## reaction Ru(EtCp)2* + O* → Ru(cyclo[C(CHCH3)CHCHCHCH])(EtCp)* + OH* on Ru(10-11)
rev-vdW-DF2 results
remark: a lower path, on which other bonds change too, may exist; the barrier may be too low, as DFT didn't follow the whole path
C-H distance in the transition state (breaking bond): 1.74 Å
H-O distance in the transition state (forming bond): 1.04 Å
magnitude of the transition state's imaginary frequency (rigid slab): 95 cm-1
net Bader charge on the adsorbate in the transition state: -0.84 e
zero-point correction to the forward barrier: -0.13 eV

## dissociative electron attachment to gas-phase Be(OH) giving OH⁻ and Be
B2GP-PLYP-D3(BJ)//ωB97X-D3(BJ) results
remark: not checked against measurements
thermochemical threshold energy at 0 K: 2.92 eV

## amorphous mixed oxide of indium, gallium and zinc in the atomic proportions 5:1:6, O atom (bonded to 2 In and 2 Zn; 3.58 Å from the defect) at an O vacancy holding one H (charge +1; as H on metal; the missing O was bonded to 2 In and 2 Zn; nearest metals Zn at 1.9 Å, In at 2.0 Å, In at 2.2 Å, Zn at 2.4 Å and Zn at 3.0 Å)
r²SCAN results
remark: not checked against measurements; a learned potential made the glass; without the cell's charged background, about 0.2 eV higher per unit of positive charge; with the core hole its sign may differ
initial-state O 1s binding-energy shift (relative to its element's mean in the defect-free film): 0.66 eV
initial-state O 1s binding-energy shift (relative to the same atom without the defect): 0.01 eV

## dissociative attachment of a free electron to an isolated SnF molecule producing Sn and F⁻
PBE0-D3(BJ)//ωB97X-D3(BJ) results
remark: not checked against measurements; an atom's spin-orbit lowering may be too small
thermochemical threshold energy at 0 K: 1.60 eV

## wurtzite aluminum nitride, interstitial C, most stable geometry for each charge state
DD-r2SCAN results
remark: the spin is unsure; not checked against measurements
lowest principal value of the elastic dipole (positive if it expands the crystal) (charge 0): 15.0 eV
middle principal value of the elastic dipole (positive if it expands the crystal) (charge 0): 15.5 eV
highest principal value of the elastic dipole (positive if it expands the crystal) (charge 0): 23.4 eV

## diamond cubic Si (space group Fd-3m), C on Si's site next to a vacancy of Si, in its lowest form at each charge
HSE06 results
remark: the spin is unsure; it may have changed its form
transition level above the valence band top at -1% strain under uniaxial stress along [110] in the most favourable orientation (+1/0): 0.077 eV

## TiSi₂(001) (Strukturbericht C54, clean surface), Si atom (in H7NSi3; bonded to 3 H and N, and to Ti of the surface) of reacted trisilylamine (split into H8NSi3 (on Si and Ti) and H (on Si and Ti)), areal coverage of 0.64 per square nanometer
RPBE ΔSCF on r2SCAN+rVV10 geometries results
remark: its lab check passed, but had no case like this; the thin slab distorts; the surface is metastable, as it has a lower form; other products may be lower
core-level Si 2p3/2 binding energy (from the Fermi level, calibrated to one measured line): 101.25 eV
core-level Si 2p3/2 binding-energy shift (relative to the substrate's own line): 2.17 eV

## molybdenum (space group Im3̄m, cubic), 1/2⟨111⟩ pure screw dislocation, Burgers vector b = 1/2⟨111⟩, dislocation line ∥ ⟨111⟩, periodic dipole array, core–core distance 24 Å
PBEsol results
remark: not checked against measurements
lowest change in an atom's Voronoi volume from the bulk (at the core): -0.2 %
highest change in an atom's Voronoi volume from the bulk (at the core): 3.4 %

## CHCHCHCHCCHO* → CCHCHCHCCHO* + H* on Ir(211)
harmonic transition-state theory on r2SCAN+rVV10//rev-vdW-DF2 results
remark: the same calculation in rev-vdW-DF2 missed its lab check on barriers
log10 of the forward rate constant in s⁻¹ (200 °C): 3.7
log10 of the forward rate constant in s⁻¹ (300 °C): 5.4
log10 of the forward rate constant in s⁻¹ (400 °C): 6.7
log10 of the backward rate constant in s⁻¹ (300 °C, per site at unit coverages): 4.1

## ilmenite LaErO₃, zero applied stress
LDA results
remark: not checked against measurements; the ilmenite-type cell's phonons weren't tested
energy relative to the perovskite phase: 290.3 meV per formula unit

## α-cristobalite SiO₂(101) surface with 4.9 single silanols/nm², etch step (*O)2GeF2 + HF(g) → (*O)GeF3 + *OH (HF breaking the Ge-O back bond; once the site has reacted with 1 HF; Ge in place of the reacting Si atom), simulation cell of 1.63 nm²
HSE06-D3(BJ)//r2SCAN+rVV10 results
theoretical gap of the thin slab with its surface states (before the step): 7.48 eV
highest occupied level of the slab (before the step, relative to vacuum): -9.28 eV
lowest unoccupied level of the slab (before the step, relative to vacuum): -1.80 eV
theoretical gap of the thin slab with its surface states (with the products adsorbed): 6.74 eV

## gas-phase reaction HN(CH3)2 + cyclo[CH2SiH2CH2SiH2] → CH3N(CH3)SiH2CH2SiH2CH3, second reactant: a molecular model of a carbosilane ring of two Si; surface modeled: a low-k organosilicate
transition-state theory with Eckart tunneling on r2SCAN-D4//ωB97X-D3(BJ) results
remark: not checked against measurements
log10 of the rate constant in cm³ molecule⁻¹ s⁻¹ (100 °C, high-pressure limit): -28.0
log10 of the rate constant in cm³ molecule⁻¹ s⁻¹ (200 °C, high-pressure limit): -25.2
log10 of the rate constant in cm³ molecule⁻¹ s⁻¹ (300 °C, high-pressure limit): -23.3
log10 of the rate constant in cm³ molecule⁻¹ s⁻¹ (400 °C, high-pressure limit): -21.9

## the gas-phase dissociative electron attachment e⁻ + Te(CF3) → Te⁻ + CF3
r2SCAN-D4//ωB97X-D3(BJ) results
remark: not checked against measurements
thermochemical threshold energy at 0 K: 0.13 eV

## CF on NH-covered TiN(111) (θ = 1 ML NH, next-layer N sites), associative (non-dissociative) adsorption at 1.08 nm⁻²
r2SCAN+rVV10 results
remark: an idealized termination; at best metastable, as a reacted form is lower in r2SCAN+rVV10; a bond of the surface opens
shortest bond from adsorbate C to surface Ti: 2.12 Å
shortest bond from adsorbate C to surface N: 1.28 Å
largest change in C-F bond length on adsorption: 0.101 Å

## HF₂⁻-mediated Si–N bond breaking in the Si(NH₂)₂(OH)-NH₂ cluster model of silicon nitride in water, 3 additional explicit water molecules, 1 M etchant, associative mechanism
ωB97M-V/SMD//B3LYP-D4 results
remark: this method missed its lab check; ωB97M-V's Si-N barriers are far below those from measured etch rates
Gibbs energy barrier at 25 °C (largest rise from the reactants or any minimum reached first): 33.9 kJ/mol
log10 of the Eyring rate per bond in s⁻¹ (25 °C, 1 mol/L of etchant): 6.9
log10 of the second-order Eyring rate constant per bond in L mol⁻¹ s⁻¹ (25 °C, dilute limit): 6.9

## amorphous mixed oxide of indium, gallium and zinc in the atomic proportions 3:1:2, O atom (neighbours Ga at 1.81 Å (which has 5 O), Zn at 2.01 Å (4 O), In at 2.09 Å (6 O), In at 2.48 Å (6 O)), no defects, quench #2, broadening = 1 eV, energy calibrated to expt. ZnO peak
r2SCAN with a full core hole results
remark: such values missed their lab check; a learned potential made the glass
peak energy of the O K-edge absorption (5th of 5 peaks): 544.7 eV

## an antiparallel bilayer of PtSe2 on ZrS2 in AbC BaC stacking, sites lettered from the bottom, anions in capitals, strained to a common lattice
rev-vdW-DF2 results
remark: not checked against measurements
electrostatic potential step (vacuum above minus below): -84.3 mV
interlayer shear mode of rigid layers: 13.2 cm-1
interlayer breathing mode of rigid layers: 30.7 cm-1

## β-gallia (space group C2/m, monoclinic), Mg substitutional on Ga, defect charge 0, S = 1/2, Ga position (6 × O, d_avg = 2.00 Å), ~C1 point symmetry
HSE06 results
net spin on all the Ga atoms: -0.02 electrons
net spin on all the Mg atoms: 0.00 electrons
net spin on all the O atoms: 1.02 electrons

## gaseous ZnMe(OiPr), name: isopropoxo(methyl)zinc
ωB97X-D3(BJ) results
Zn-C distance (center to ligand): 1.926 Å
Zn-O distance: 1.781 Å
C-Zn-O angle: 176 degrees

## gas-phase reaction Mo(PH₃)⁻ → Mo⁻ + PH₃
ωB97M-V//ωB97X-D3(BJ) results
remark: not checked against measurements; the ion is at best metastable
dissociation energy at 0 K: -0.10 eV

## AlMe2Cl adsorbed on bare cubic TaN(100), distorted, associative (non-dissociative) adsorption at 0.65 nm⁻²
vdW-DF2 results
remark: the same calculation in r2SCAN+rVV10 missed its lab check; the thin slab distorts; the surface is metastable, as it has a lower form
adsorption energy (against half a free [AlMe2Cl]2 molecule): -1.47 eV

## HZO (space group Pc, monoclinic), migration of the Si interstitial, an ordered alloy, path: the lowest for long-range travel along one line, charge +4
r²SCAN results
remark: a rival form or path lies close; not checked against measurements
migration barrier at a hydrostatic volume change of -1.5%: 2.050 eV
migration barrier at a hydrostatic volume change of +1.5%: 2.177 eV
migration barrier at -2% biaxial strain in the (001) plane: 1.901 eV
migration barrier at +2% biaxial strain in the (001) plane: 2.436 eV
migration barrier at -1% strain under uniaxial stress along [100]: 2.047 eV
migration barrier at +1% strain under uniaxial stress along [100]: 2.196 eV

## the gas-phase dissociative electron attachment e⁻ + IrMe(CO)3 → IrMe(CO)2⁻ + CO
B2GP-PLYP-D3(BJ)//ωB97X-D3(BJ) results
remark: not checked against measurements
thermochemical threshold energy at 0 K: 0.18 eV

## regular homopolar Si-Si bond near the SiO₂/Si(001) interface, 0.2 Å into the amorphous SiO2 from interface 2, total charge 0, reaction: Si-Si + HCl → Si-Cl + H-Si
RPBE results
remark: one path at one site in one model; an end point may not be fully relaxed; not checked against measurements
energy of the initial state relative to the neutral site alone and HCl in the gas: 0.97 eV